Ti2Mo2GeSi in P4mm by rev-vdW-DF2 -> density of states N(E) averaged over approximately EF ± 0.2 eV 0.670 states/eV per atom
Ir2Cu3Al3 in P-62m by HSE12s -> density of states N(E) averaged over approximately EF ± 0.2 eV 0.210 states/eV per atom
Mo2Nb2CN3 in Pmm2, fixed Ta2Nb2CN3 cell by HSE06 -> density of states N(E) averaged over approximately EF ± 0.2 eV 0.234 states/eV per atom
Ir2RhCu in P4mm by optB88-vdW -> density of states N(E) averaged over approximately EF ± 0.2 eV 0.783 states/eV per atom, mean Fermi speed 4.549 10⁵ m/s
YAuZnIn in F-43m, fixed ScAuZnIn cell by r²SCAN -> density of states N(E) averaged over approximately EF ± 0.2 eV 0.261 states/eV per atom, mean Fermi speed 10.28 10⁵ m/s, direction-averaged ωp 6.215 eV, directionally averaged resistivity–mean free path product 13.40 10⁻¹⁶ Ω m²
HfTaW2Si2 in Fmm2 by MS-B86bl -> density of states N(E) averaged over approximately EF ± 0.2 eV 0.710 states/eV per atom
Mg2AuAg in Fm-3m by r²SCAN -> density of states N(E) averaged over approximately EF ± 0.2 eV 0.262 states/eV per atom, mean Fermi speed 13.12 10⁵ m/s, direction-averaged ωp 8.335 eV, directionally averaged resistivity–mean free path product 9.651 10⁻¹⁶ Ω m²
GeTe2 (germanium ditelluride) in P-3m1 by HSE06 -> density of states N(E) averaged over approximately EF ± 0.2 eV 0.525 states/eV per atom
Mo2IrNi in Pmm2 by HSE06 -> density of states N(E) averaged over approximately EF ± 0.2 eV 0.552 states/eV per atom, mean Fermi speed 5.146 10⁵ m/s, Hill shear modulus 138.3 GPa, Hill-averaged Young's modulus 360.9 GPa, Hill-averaged Poisson ratio 0.305, isotropic aggregate VP 6.065 km s⁻¹
V5RuGe2 in P-4m2 by LDA -> density of states N(E) averaged over approximately EF ± 0.2 eV 0.538 states/eV per atom
BaAuIn3 in I4mm, biaxially strained by +2% in the (110) plane by HSE06 -> density of states N(E) averaged over approximately EF ± 0.2 eV 0.358 states/eV per atom, ΔE vs. the undeformed cell 5.748 meV/atom, average in-plane stress (tensile positive) 1.605 GPa
Ge2Si7C in R3m by r²SCAN -> density of states N(E) averaged over approximately EF ± 0.2 eV 0.045 states/eV per atom
SrCaMg4Ga2Sn2 in Amm2 by GGA-PBEsol -> density of states N(E) averaged over approximately EF ± 0.2 eV 0.289 states/eV per atom
TaMo2S2Se4 in P3m1 by optB88-vdW -> density of states N(E) averaged over approximately EF ± 0.2 eV 0.500 states/eV per atom
Y2Zn6Ga in P-3m1 by HSE06 -> density of states N(E) averaged over approximately EF ± 0.2 eV 0.471 states/eV per atom
Ti3Pd in Cmcm by r2SCAN+SOC -> density of states N(E) averaged over approximately EF ± 0.2 eV 1.133 states/eV per atom
SrRhGa3 in I4mm by SCAN -> density of states N(E) averaged over approximately EF ± 0.2 eV 0.496 states/eV per atom
Cu6SnSb in Fm-3m, on the lattice of Rh6SnSb by GGA-PBEsol -> density of states N(E) averaged over approximately EF ± 0.2 eV 0.293 states/eV per atom
ReRh2 in Cmcm, +1% biaxial strain in the (010) plane by BEEF-vdW -> density of states N(E) averaged over approximately EF ± 0.2 eV 0.712 states/eV per atom, ΔE vs. the undeformed cell 4.945 meV/atom, average in-plane stress (tensile positive) 5.650 GPa
TiNbAl6 in C2/m by HSE06 -> density of states N(E) averaged over approximately EF ± 0.2 eV 0.265 states/eV per atom
Cd4Co in I4/m, biaxially strained by +2.25% in the (001) plane by HSE06 -> density of states N(E) averaged over approximately EF ± 0.2 eV 0.284 states/eV per atom, ΔE vs. the undeformed cell 4.275 meV/atom, average in-plane stress (tensile positive) 1.493 GPa
Sc3FeO in Pm-3m, -1.5% biaxial strain in the (111) plane, other dimensions held by SOGGA11 -> density of states N(E) averaged over approximately EF ± 0.2 eV 1.170 states/eV per atom, spin polarization ratio near the Fermi energy 19.66 %, largest single-site spin moment (m_max) 2.045 Bohr magnetons, ΔE vs. the undeformed cell 6.582 meV/atom, average in-plane stress (tensile positive) -3.518 GPa
TiPtS2Se2 in P3m1, uniaxial strain ∥ [1-100]: -3%, transverse dimensions constant by LDA -> density of states N(E) averaged over approximately EF ± 0.2 eV 0.217 states/eV per atom
SrLaIr in P3m1 by LDA -> density of states N(E) averaged over approximately EF ± 0.2 eV 0.511 states/eV per atom
Rb2CuF5 in P4/mmm by PBEsol+SOC (remark: not the ground state) -> density of states N(E) averaged over approximately EF ± 0.2 eV 0.386 states/eV per atom, largest single-site spin moment (m_max) 0.550 Bohr magnetons, largest orbital moment magnitude on any atom 0.069 Bohr magnetons
MoRu2Ni in P-6m2, P = 4.5 GPa by r2SCAN+rVV10 -> density of states N(E) averaged over approximately EF ± 0.2 eV 1.222 states/eV per atom, mean Fermi speed 3.310 10⁵ m/s
WP2 in Cmc21, +1% biaxial strain in the (100) plane by r²SCAN -> density of states N(E) averaged over approximately EF ± 0.2 eV 0.162 states/eV per atom, ΔE vs. the undeformed cell 3.946 meV/atom, average in-plane stress (tensile positive) 4.247 GPa
NbRuO4 in Cmmm by r²SCAN (remark: doubtful: the cells may be in different spin or electronic states, so their differences needn't come from the stated change) -> density of states N(E) averaged over approximately EF ± 0.2 eV 0.607 states/eV per atom
Ta2V3C2N3 in P3m1 by r²SCAN -> density of states N(E) averaged over approximately EF ± 0.2 eV 0.545 states/eV per atom
Ti5Ag in Cmmm by GGA-PBEsol -> density of states N(E) averaged over approximately EF ± 0.2 eV 1.539 states/eV per atom, Hill shear modulus 33.41 GPa, Hill-averaged Young's modulus 91.84 GPa, direction-averaged ωp 3.579 eV, directionally averaged resistivity–mean free path product 9.350 10⁻¹⁶ Ω m², Hill-averaged Poisson ratio 0.374
Ti4ZnC2S in P-6m2, on the lattice of V4ZnC2S by r²SCAN -> density of states N(E) averaged over approximately EF ± 0.2 eV 0.486 states/eV per atom
SrYGa2 in Amm2 by optB88-vdW (remark: doubtful: the average over energy may be far from the value at the Fermi level itself, and can even change the other way) -> density of states N(E) averaged over approximately EF ± 0.2 eV 0.697 states/eV per atom